{"formula": "isolated Ga adatom on Co(0001)", "xc": "RPBE", "nearest-neighbour distance to Co at the saddle point for the most facile hop [angstrom]": 2.43, "hTS of the easiest hop (zero at the clean surface's outermost atom) [angstrom]": 2.04, "q_Bader(TS), lowest-barrier hop [e]": 0.25, "absolute Hirshfeld spin moment of the adatom at the saddle point of the easiest hop [μB]": 0.10}
{"formula": "tetragonal SrTiO3", "sg": "I4/mcm", "case": "Ir on Ti's site, charge +2, spin 3/2, about C1 symmetry, nucleus: Ir with 6 O at 1.89 to 1.92 Å, part of the defect and with the most spin", "xc": "DFT-HSE06", "remark": "transition-metal guests' couplings missed their lab check; much of the isotropic part may be the PAW potential's error; the PAW potential made test molecules' isotropic parts too large; some of the distortion may be the host's own; the orbital term is left out, and may be large; the isotropic part lacks core polarization; in a test radical the isotropic part was over 25% off the all-electron value", "smallest-magnitude principal component of the Ir-193 HFC tensor [MHz]": -74.6, "intermediate-magnitude principal value of the ¹⁹³Ir hyperfine tensor [MHz]": -74.7, "¹⁹³Ir A-tensor principal component of greatest magnitude [MHz]": -74.8}
{"formula": "cleavage of the ring–SiCl2 bond in cyclo[C(CH2CH3)(SiCl2)CHCHCHCH]*, giving (EtCp)* and SiCl2*, on the (010) face of NiSi terminated by Ni/Si (axes b < a < c)", "xc": "rev-vdW-DF2", "remark": "not checked against measurements", "reaction energy with each species adsorbed separately [eV]": -0.28}
{"formula": "adsorbed Sb monomer on the clean (0001) surface of beta-Si3N4", "case": "unreacted with the surface", "xc": "DFT-PBEsol", "remark": "the same calculation in r2SCAN+rVV10 missed its lab check; the surface is metastable, as it has a lower form", "−E_ads, relative to the free atom (positive for stable adsorption) [eV]": 3.31}
{"formula": "wurtzite GaN co-doped with Be (4.17% of cation sites) and Sn (4.17% of cation sites)", "case": "zero stress, single Ga44Be2Sn2N48 SQS, homogeneous polarization switching via the nonpolar h-BN-like phase", "xc": "r2SCAN+rVV10", "mean anion shift relative to the cation sublattice [angstrom]": 1.274, "effective charge per anion over the polarization reversal path [e]": -2.97}
{"formula": "interstitial H near the interface of pseudomorphic In0.5Ga0.5As on InP(001)", "case": "7.0 Å into the InP from interface 1, bonded to 1 P at charge +1, bonded to 1 In at charge -1", "xc": "DFT-HSE06", "remark": "one site in one model", "integrated spin density in charge state 0 [μB]": 1, "minimum bond length at the H atom (H–P bond), charge state 0 [angstrom]": 1.455, "Q(H) from IAO analysis, charge state 0 [e]": -0.02, "peak single-atom spin from Hirshfeld population analysis, on In, in the 0 charge state [μB]": 0.34}
{"formula": "substitutional Nb impurity at a lattice site 4.2 Å beneath the (0001) surface of Ru", "xc": "BEEF-vdW on rescaled rev-vdW-DF2 geometries", "remark": "the same calculation in rev-vdW-DF2 missed its lab check on pure metals", "reaction energy ΔE for host + Nb(s) → Nb-substituted host + Ru(s) [eV]": -0.53}
{"formula": "zincblende indium monophosphide", "case": "C dopant on a P site next to a P vacancy (C_{P}–V_{P}), lowest formation energy configuration for each q", "xc": "DFT-r2SCAN", "(0/2+) CTL above the VBM [eV]": 0.16, "pressure coefficient of the energy separation from the VBM up to the (+2/0) level [meV/GPa]": -105, "rate of change with pressure of EC − ET for the (+2/0) level [meV/GPa]": 191}
{"formula": "gaseous GeMeI2", "case": "name: diiodo(methyl)germanium", "xc": "G0W0@ωB97X-D3(BJ)//ωB97X-D3(BJ)", "remark": "not checked against measurements", "ionization energy of occupied level 7, counted from the highest, degenerate levels grouped [eV]": 11.3, "ionization energy of occupied level 8, counted from the highest, degenerate levels grouped [eV]": 11.6, "ionization energy of occupied level 9, counted from the highest, degenerate levels grouped [eV]": 11.6, "ionization energy of occupied level 10, counted from the highest, degenerate levels grouped [eV]": 12.0, "ionization energy of occupied level 11, counted from the highest, degenerate levels grouped [eV]": 15.0, "ionization energy of occupied level 12, counted from the highest, degenerate levels grouped [eV]": 15.9}
{"formula": "monoclinic ZrO2", "sg": "P21/c", "case": "Nb on Zr's site, charge -1, spin 1, about C1 symmetry, nucleus: Nb with 7 O at 2.11 to 2.28 Å, part of the defect and with the most spin", "xc": "DFT-HSE06", "remark": "transition-metal guests' couplings missed their lab check; the orbital term is left out, and may be large", "axial part (A∥ − A_iso)/2 of the niobium-93 hyperfine tensor [MHz]": 25.1}
{"formula": "perovskite SrZrO3 with 1 N for O and 1 F for O in 8 formula units", "case": "lowest arrangement found, stress-free, space group P1", "xc": "r2SCAN+rVV10", "remark": "not checked against measurements", "CN_eff(Zr)": 5.9, "max. Zr displacement from ideal site [angstrom]": 0.15, "max. O displacement from ideal site [angstrom]": 0.53, "max. N displacement from ideal site [angstrom]": 0.49, "max. F displacement from ideal site [angstrom]": 0.52}
{"formula": "chlorinated α-Al2O3(0001), with 5.1 terminal Cl and 5.1 bridging OH per nm²", "case": "surface Al atom (bonded to 3 O, H and Cl; 1.9 Å below the adsorbate-free surface's top heavy atom) beside the adsorbed product of the step O-H* + SiH2(NEt2)2 → O-SiH2(NEt2)* + HNEt2, coverage 0.73 per nm²", "xc": "r2SCAN on r2SCAN+rVV10 geometries", "remark": "the product may have lower forms", "Bader atomic charge q(Al) in the electronic ground state [e]": 2.46, "Bader atomic charge q(Al) in the core-hole final state, hole charge counted [e]": 2.80}
{"formula": "aluminium nitride (AlN)", "sg": "P63mc, No. 186", "case": "Mg_i at the ⟨c⟩ screw threading dislocation core, pure screw, b = [0001] along its own line, minimum-energy core found, single defect in a cell 10.0 Å long along the line", "xc": "DFT-r2SCAN", "nearest-neighbor distance of Mg at the dislocation core, charge state 0 [angstrom]": 2.10, "q_Löwdin(Mg) at the dislocation core, defect charge q = 0 [e]": 1.66, "distance r from the core center, most stable site, charge state 0 [angstrom]": 2.1, "excess Voronoi volume of its most stable site in the clean dislocation core, for charge state 0 [%]": 6.3}
{"formula": "MgCp2 adsorbed on a free monolayer of h-BN", "case": "molecularly adsorbed at 0.74 per nm²", "xc": "r2SCAN+rVV10", "minimum nonbonded C(ads)···B(surf) distance [angstrom]": 3.21}
{"formula": "α-quartz GeO2", "sg": "P3121", "case": "S on O's site, net spin 0 μB at charge +2 and 1 μB at charge +1, in a metastable form at charge +2", "xc": "DD-r2SCAN", "remark": "the same atoms are lower as another defect", "(+/2+) CTL above the VBM [eV]": 2.01, "(+/2+) CTL below the CBM [eV]": 5.82}
{"formula": "gas-phase dissociative electron attachment e⁻ + LaCp2(SH) → LaCp(SH)⁻ + Cp", "xc": "r2SCAN-D4//ωB97X-D3(BJ)", "remark": "not checked against measurements", "0 K thermochemical threshold energy [eV]": 3.37}
{"formula": "H-terminated 4H-SiC(0001) (one H per top Si) with 6.1 H per nm² replaced by I", "case": "reaction H(surface) + 1/2 I2(g) → I(surface) + 1/2 H2(g), 0.98 nm² slab cell", "xc": "rev-vdW-DF2//r2SCAN+rVV10", "remark": "r2SCAN+rVV10 missed its lab check on metals; on the hexagonally stacked one of this polytype's two terraces", "mean energy of reaction for building up this coverage from zero [eV]": -0.44}
{"formula": "an antiparallel bilayer of GaSe-type InTe in AbbA CbbC stacking", "case": "sites lettered from the bottom, anions in capitals", "xc": "HSE06-D3(BJ) on r2SCAN+rVV10 geometries", "remark": "not checked against measurements; sensitive to the layer spacing, which this method didn't relax", "E_rel vs. AbbA BaaB stacking [meV per unit cell]": -16.34}
{"formula": "hafnium replacing one silicon atom in the outermost layer of the (0001) surface of Ti5Si3 terminated by silicon and titanium", "xc": "rev-vdW-DF2", "signed vertical distance of Hf above the clean slab's top atoms [angstrom]": 0.43, "off-site displacement of Hf [angstrom]": 0.46, "shortest d(Hf–Ti) [angstrom]": 2.72, "shortest d(Hf–Si) [angstrom]": 3.28, "q_Bader(Hf) [e]": -0.38, "maximal displacement magnitude among host atoms [angstrom]": 0.16}
{"formula": "interstitial H in amorphous Sn-Zn oxide (Sn:Zn = 1:2)", "case": "154-atom sample no. 6", "xc": "HSE06 + transition-state theory with r2SCAN prefactors", "remark": "a learned potential made the glass; the activation energy is too high, to judge by measurements on In-Ga-Zn oxides", "base-10 logarithm of the defect diffusivity in cm²/s at 100 °C in the +1 charge state": -16.9, "base-10 logarithm of the defect diffusivity in cm²/s at 200 °C in the +1 charge state": -13.4, "base-10 logarithm of the defect diffusivity in cm²/s at 300 °C in the +1 charge state": -11.3, "base-10 logarithm of the defect diffusivity in cm²/s at 400 °C in the +1 charge state": -9.8}
{"formula": "Al(CH3CH(CH2)CH3)2(acac) adsorbed on Al/Cu-terminated θ-CuAl2(101)", "case": "acac: acetylacetonate", "xc": "rev-vdW-DF2", "maximum C–O bond distance in the adsorbate [angstrom]": 1.50}
{"formula": "elemental bismuth (Bi)", "sg": "R-3m, No. 166", "case": "cleavage along the (10-11) plane, A7-type, interlayer spacing of 2.01 Å at the cleavage plane", "xc": "DFT-r2SCAN", "energy per unit area to pull the two half-crystals rigidly apart by 1.4 Å [J/m²]": 0.753, "energy per unit area to pull the two half-crystals rigidly apart by 1.9 Å [J/m²]": 0.958, "energy per unit area to pull the two half-crystals rigidly apart by 2.6 Å [J/m²]": 1.117, "energy per unit area to pull the two half-crystals rigidly apart by 3.6 Å [J/m²]": 1.200, "decohesion energy for complete rigid separation [J/m²]": 1.224}
{"formula": "reaction Rh(EtCp)(cod)* → Rh(cyclo[C(CHCH3)CHCHCHCH])(cod)* + H* on Rh(211) precovered with 11.2 H per nm²", "case": "1.78 nm² cell, cod: 1,5-cyclooctadiene", "xc": "r2SCAN+rVV10//rev-vdW-DF2", "remark": "the same calculation in rev-vdW-DF2 missed its lab check on clean surfaces' barriers; the slab's lower magnetic state isn't used", "Ea,app (from the gas-phase reactant) [eV]": -2.36, "TS energy shift, covered minus clean surface, gas-referenced [eV]": 1.07}
{"formula": "transition state of the gas-phase reaction Ru(C2H5)Cp(CO)2 + SiH3OH → Ru(OSiH3)Cp(CO)2 + C2H6", "case": "singlet path, step 2 of 2; second reactant: a molecular model of a lone silanol, in its smallest model; surface modeled: silica", "xc": "ωB97X-D3(BJ)", "Ru-C bond length (bond that breaks during the reaction) [angstrom]": 3.61, "MBO of the Ru–C bond that breaks in the reaction": 0.03, "H-O bond length (bond that breaks during the reaction) [angstrom]": 2.79, "MBO of the H–O bond that breaks in the reaction": 0.00, "r(Ru–O) for the bond made in the reaction [angstrom]": 2.51, "MBO(Ru–O) for the bond formed during the reaction": 0.06}